First-principles data

With r2SCAN on r2SCAN+rVV10 geometries, we obtain for a surface Al atom (bonded to 3 N, and to F of the adsorbate; 0.1 Å below the adsorbate-free surface's top heavy atom) beside intact adsorbed hexafluorobutadiene on pristine AlN (10-10) facet (adsorbate coverage of 1.08 per nm²) (remark: at best metastable, as a reacted form is lower) a Bader charge of Al (ground state) of 2.41 e and a Bader charge of Al (with the core hole, counting its charge) of 2.71 e.
Calculations on an Al atom (bonded to 3 Cl, and to 2 O of the surface) of intact adsorbed AlCl3 on surface-hydroxylated m-ZrO2(-111) (4.5 OH_br/nm²) (adsorbate coverage of 0.75 per nm²) with r2SCAN on r2SCAN+rVV10 geometries (remark: a bond of the surface opens) yield a Bader charge of Al (ground state) of 2.45 e, a Bader charge of Al (with the core hole, counting its charge) of 2.69 e and an adsorbate's gain of Bader electrons with the core hole (which overstates the charge transfer) of 0.30.
Calculations on an Al–Li defect pair (Al_Ga–Li_i) in Ga1 N1 (charge +1, atom: Al with 4 N at 1.89 to 1.92 Å, part of the defect) with r2SCAN yield a Bader charge of Al (ground state) of 2.41 e.
With r2SCAN, we obtain for one extra Al atom in Rh1 Si1 (Pnma) (kick-out configuration on an Si site) a Bader charge of Al of 2.12 e, a magnetic moment of Al of 0 μB, a relaxation volume of 16.6 Å³, a shortest Al-Si distance of 2.38 Å and a shortest Al-Rh distance of 2.39 Å.
With r2SCAN on r2SCAN+rVV10 geometries, we obtain for a surface Al atom (bonded to F and 4 O, and to N of the adsorbate; 1.7 Å below the adsorbate-free surface's top heavy atom) beside intact adsorbed SiMe2(NMe2)2 on a-Al2O3 (7.2 F/nm²) (adsorbate coverage of 0.90 per nm²) (remark: one small patch, and a learned potential made the glass; the surface is metastable, as it has a lower form) a Bader charge of Al (ground state) of 2.51 e and a Bader charge of Al (with the core hole, counting its charge) of 2.91 e.
Calculations on an Al atom (bonded to H and 2 C, and to N of the surface) of intact adsorbed AlHMe2 on pristine TiN (100) facet (adsorbate coverage of 0.86 per nm²) with r2SCAN on r2SCAN+rVV10 geometries yield a Bader charge of Al (ground state) of 2.29 e, a Bader charge of Al (with the core hole, counting its charge) of 2.31 e and an adsorbate's gain of Bader electrons with the core hole (which overstates the charge transfer) of 0.51.
Calculations on an Al atom (bonded to 3 N, and to 3 Mo of the surface) of intact adsorbed Al(NMe2)3 on adsorbate-free Mo(110) (adsorbate coverage of 0.89 per nm²) with r2SCAN on r2SCAN+rVV10 geometries yield a Bader charge of Al (ground state) of 2.09 e, a Bader charge of Al (with the core hole, counting its charge) of 1.68 e and an adsorbate's gain of Bader electrons with the core hole (which overstates the charge transfer) of 1.19.
Calculations on a surface Al atom (bonded to 5 Al, and to C and Zn of the adsorbate; 0.6 Å above the adsorbate-free surface's top heavy atom) beside the adsorbed product of the step ZnEt* → Zn* + Et* (earlier: ZnEt2 dissociates at its bond to Et) on adsorbate-free Al(111) (adsorbate coverage of 0.91 per nm²) with r2SCAN on r2SCAN+rVV10 geometries (remark: the product may have lower forms) yield a Bader charge of Al (ground state) of 1.15 e and a Bader charge of Al (with the core hole, counting its charge) of -0.19 e.